Computed values

[a search for surface states (r²SCAN)] orthorhombic BeZnGeSiN4 (#26): calculated surface bandgap Eg = 3.08 eV